Simulation summary

| formula | space group | system | theory | result |
|---|---|---|---|---|
| As$_2$Se$_3$ | P2$_1$/c | - | r2SCAN+rVV10 | lattice thermal conductivity in its best direction at 300 K by the Boltzmann equation in r2SCAN 3.26 W/(m K) |
| MgZnS$_2$ | Pna2$_1$ | temperature: 300 | r2SCAN+rVV10 | lattice thermal conductivity in its best direction at 300 K by the Boltzmann equation in r2SCAN 13.21 W/(m K); mean lattice thermal conductivity with one isotope of each element at 300 K by the Boltzmann equation in r2SCAN 12.91 W/(m K); share of the heat-carrying phonons' scattering that is by four-phonon collisions at 300 K by the Boltzmann equation in r2SCAN 9.2 %; free path beyond which half of the heat is carried at 300 K by the Boltzmann equation in r2SCAN 181.1 nm; lattice thermal conductivity along a at 300 K by the Boltzmann equation in r2SCAN 11.97 W/(m K); lattice thermal conductivity along b at 300 K by the Boltzmann equation in r2SCAN 12.35 W/(m K) |
| Ca$_3$Sn$_2$O$_7$ | Cmc2$_1$ | - | r2SCAN meta-GGA | lattice thermal conductivity in its best direction at 300 K by the Boltzmann equation in r2SCAN 5.31 W/(m K) |
| Tl2HgSnTe4 | I-42m, No. 121 | - | r2SCAN+rVV10 | lattice thermal conductivity in its best direction at 300 K by the Boltzmann equation in r2SCAN 0.43 W/(m K) |
| Cd4Te3S | Pmm2 | - | r2SCAN+rVV10 | lattice thermal conductivity in its best direction at 300 K by the Boltzmann equation in r2SCAN 3.64 W/(m K) |
| Al$_6$C$_3$N$_2$ | R$\bar{3}$m | temperature: 300, grain: 20 | r2SCAN meta-GGA | lattice thermal conductivity in its best direction at 300 K by the Boltzmann equation in r2SCAN 25.17 W/(m K); mean lattice thermal conductivity with one isotope of each element at 300 K by the Boltzmann equation in r2SCAN 24.25 W/(m K); share of the heat-carrying phonons' scattering that is by four-phonon collisions at 300 K by the Boltzmann equation in r2SCAN 6.9 %; free path beyond which half of the heat is carried at 300 K by the Boltzmann equation in r2SCAN 36.3 nm; lattice thermal conductivity along a at 300 K by the Boltzmann equation in r2SCAN 25.17 W/(m K); lattice thermal conductivity along b at 300 K by the Boltzmann equation in r2SCAN 25.17 W/(m K) |
| Ba$_2$ZnN$_2$ | I4/mmm | - | r2SCAN meta-GGA | lattice thermal conductivity in its best direction at 300 K by the Boltzmann equation in r2SCAN 3.25 W/(m K); rise in the lattice thermal conductivity in r2SCAN at 300 K with one isotope of each element 0.7 % |
| BaMg$_2$(AsO$_4$)$_2$ | R$\bar{3}$ | - | r2SCAN meta-GGA | lattice thermal conductivity in its best direction at 300 K by the Boltzmann equation in r2SCAN 4.25 W/(m K) |
| CaSn$_2$O$_3$ | Pnma | - | r2SCAN meta-GGA | lattice thermal conductivity in its best direction at 300 K by the Boltzmann equation in r2SCAN 7.51 W/(m K) |
| GaAl$_3$N$_4$ | Cm | - | r2SCAN meta-GGA | lattice thermal conductivity in its best direction at 300 K by the Boltzmann equation in r2SCAN 172.89 W/(m K) |
| scheelite-type SmAsO$_4$ | - | - | r2SCAN meta-GGA | lattice thermal conductivity in its best direction at 300 K by the Boltzmann equation in r2SCAN 9.90 W/(m K) |
| BiInS | C2/m | - | r2SCAN+rVV10 | lattice thermal conductivity in its best direction at 300 K by the Boltzmann equation in r2SCAN 6.21 W/(m K) |
| Mg$_3$CrN$_4$ | Pmn2$_1$ | - | r2SCAN meta-GGA | lattice thermal conductivity in its best direction at 300 K by the Boltzmann equation in r2SCAN 29.45 W/(m K) |
| Ag2MgGeSe4 | I-4 | - | r2SCAN meta-GGA | lattice thermal conductivity in its best direction at 300 K by the Boltzmann equation in r2SCAN 0.54 W/(m K) |
| Ag2ZnSnS4 | I-4 | - | r2SCAN meta-GGA | lattice thermal conductivity in its best direction at 300 K by the Boltzmann equation in r2SCAN 0.89 W/(m K) |
| ullmannite-type BiIrS | - | temperature: 300, grain: 20 | r2SCAN+rVV10 | lattice thermal conductivity in its best direction at 300 K by the Boltzmann equation in r2SCAN 18.75 W/(m K); mean lattice thermal conductivity with one isotope of each element at 300 K by the Boltzmann equation in r2SCAN 18.88 W/(m K); share of the heat-carrying phonons' scattering that is by four-phonon collisions at 300 K by the Boltzmann equation in r2SCAN 5.2 %; free path beyond which half of the heat is carried at 300 K by the Boltzmann equation in r2SCAN 176.1 nm; lattice thermal conductivity along a at 300 K by the Boltzmann equation in r2SCAN 18.75 W/(m K); lattice thermal conductivity along b at 300 K by the Boltzmann equation in r2SCAN 18.75 W/(m K) |